| crystal | symmetry | case | method | remark | result |
|---|---|---|---|---|---|
| 1T-SiTe₂ | - | Nb incorporated on the Si sublattice, 1 in 18 | LDA (VWN) | doubtful | mean density of states in a window of roughly ±0.4 eV centred on EF 0.455 states/eV per atom |
| Ta₄Ga₂N | Pbam, orthorhombic | neutral missing N atom, 28-atom cell | DFT-r2SCAN | - | mean density of states in a window of roughly ±0.4 eV centred on EF 0.462 states/eV per atom |
| ZrMoN₂ | R3̄, rhombohedral | neutral missing Zr atom (site 2 of 2), 48-atom cell, from the pure elements | r2SCAN+D3(BJ) | - | E_form 4.71 eV |
| SrAu₃Sn₃(010) slab | Pmmn, orthorhombic | 11.2 Å film | SOGGA | doubtful: it includes the strain energy of another functional's geometry | surface formation energy 0.89 J m-2 |
| Y₄Pd₃Ge | Pmm2, orthorhombic | neutral missing Ge atom, 32-atom cell | DFT-r2SCAN | - | mean radial shift ⟨Δr⟩ of the defect's first neighbours (negative if inward) 0.026 angstrom; largest atomic shift in the host crystal 0.134 angstrom |
| Fr₄RbBr₅ | Immm, orthorhombic | - | sX-LDA | - | theoretical smallest direct gap 4.441 eV |
| YPtGa₄ | P2₁/m, monoclinic | neutral antisite Y on the Ga sublattice (5-fold site), 24-atom cell | DFT-HSE06 | - | mean density of states in a window of roughly ±0.4 eV centred on EF 0.254 states/eV per atom |
| BaIr₄Si₄(001) slab | I4/m, tetragonal | 6.1 Å film | DFT-HSE06 | - | vacuum work function 4.41 eV |